DFT results

According to HSE06, CdMgZn3O5 in P1 has a calculated VBM–CBM gap of 2.43 eV.
According to r²SCAN, Ni_Pd in B2 AlPd in #221 (1 in 16) has an electronic DOS in a window of about ±0.4 eV centered on the Fermi energy of 0.327 states/eV per atom.
At the r²SCAN level, the (100) surface of Sc2FeAl4Ge2 in I4/mmm (6.0 Å film) shows an electronic DOS in a window of about ±0.2 eV centered on the Fermi energy of 0.553 states/eV per atom.
According to PBEsol+DMFT, Mn₂TiO₆ in #162 (remark: not the ground state) has a largest long-lived d-shell local moment in the paramagnetic state of 2.895 μB and a maximum instantaneous local moment of a d shell of 3.104 μB.
According to MACE-MPA-0 (machine-learned potential), ReSeTe in #216 (remark: without LO-TO splitting) has a maximum zone-center phonon frequency (no LO-TO splitting) of 273 cm-1.
At the r²SCAN level, Sb_As (site 2 of 2) in In₈N₃As₅ in #119 (1 in 10) shows a lattice constant a of 8.113 angstrom, a lattice constant c of 11.38 angstrom, an average distance from the dopant site to its 4 nearest neighbors of 2.707 angstrom and a change in average atomic volume of 1.614 %.
According to HSE06, CaCu8As4 in I4/m has an electronic DOS in a window of about ±0.4 eV centered on the Fermi energy of 0.231 states/eV per atom.
At the r²SCAN level, the (11-20) surface of CaCuAs in P-6m2 (4.1 Å film) shows a calculated VBM–CBM gap of 0.35 eV.
At the r²SCAN level, Li substituting for Mn in Mn3Pt in Pm-3m (1 in 24) (remark: doubtful: the cells may be in different spin or electronic states, so their differences needn't come from the stated change) shows a total magnetization of the cell of 81.27 μB.
At the HSE06 level, ScK₃H₂F₄ in #12 shows a crystal density of 2.206 g/cc, an average distance from each atom to its closest neighbor of 2.210 angstrom, a lattice constant a of 10.85 angstrom, a unit-cell parameter b of 6.272 angstrom, a lattice constant c of 6.329 angstrom and a conventional unit cell angle β of 122.9 °.
At the sX-LDA level, the (110) surface of Pb₃SSeTe in #11 (7.7 Å film) shows a calculated minimum direct band gap of 1.653 eV.
At the HSE12+SOC level, a (100)-oriented film of AgMgSr (about 9 Å thick (on the ordered crystal's own axes)) shows a calculated VBM–CBM gap of 0.00 eV.
According to PBEsol, the (010) surface of AlCu₃Ti₂ in #65 (12.7 Å film) has an electronic DOS in a window of about ±0.2 eV centered on the Fermi energy of 0.865 states/eV per atom, an electron spin polarization in an energy window around EF of 6.62 % and a largest atomic spin magnetic moment of 0.498 μB.
According to PBEsol+D3(BJ), Si substituting for Ga in CaAg3Ga2 in P6/mmm (1 in 12) has an electronic DOS in a window of about ±0.4 eV centered on the Fermi energy of 0.403 states/eV per atom.
According to HSE06, the (100) surface of Sn2GeSi in Ama2 (8.5 Å film, hydrogen-capped) has an electron affinity (EA) of 3.40 eV.
At the LDA level, P_Se (site 3 of 3) in TiZr₂Se₃Te₃ in #156 (1 in 12) shows an electronic DOS in a window of about ±0.4 eV centered on the Fermi energy of 0.314 states/eV per atom.
At the PBEsol level, Ge substituting for Si (8-fold site) in Sc2Pt4AlSi3 in P-4m2 (1 in 12) shows a ΔE_sub of 0.49 eV.
At the r²SCAN level, Nb8Se3S in I4mm (remark: doubtful: it includes the strain energy of another functional's geometry) shows a ΔHf of -0.65 eV/atom.
At the AM05 level, SiC in #156 shows a calculated largest gap near EF of 1.628 eV and a calculated highest occupied to lowest unoccupied eigenvalue gap of 1.628 eV. Experiment gives SiC (phase not stated) a band gap of 3.2 eV.
At the HSE06 level, the (001) surface of BaPtAl2 in Cmcm (11.0 Å film) (remark: doubtful: it includes the strain energy of another functional's geometry) shows an E_surf of 0.99 J/m^2.
According to LDA, the (010) surface of TiNi in #62 (6.1 Å film) (remark: doubtful: it includes the strain energy of another functional's geometry) has an E_surf of 2.73 J/m^2.
According to LDA, neutral Vac_Ba in Au₂MgCaBa in #119 (25-atom cell) has an electronic DOS in a window of about ±0.4 eV centered on the Fermi energy of 0.580 states/eV per atom.
At the r²SCAN level, the (110) surface of ScAuZnIn in F-43m (7.0 Å film) shows an E_surf of 0.97 J/m^2.
According to PBEsol, neutral Vac_N (next to 3 Al and 2 Sc) in Al₂ScN₃ in #187 (48-atom cell, from the pure elements) (remark: doubtful) has a formation energy E_f of 4.64 eV.